{"formula": "Hf2ZrTiN4", "sg": "P2/m", "case": "(100) biaxial strain, ε = -2%", "xc": "SCAN", "density of electronic states g(E) within roughly 0.2 eV on either side of the Fermi level [states/eV per atom]": 0.331}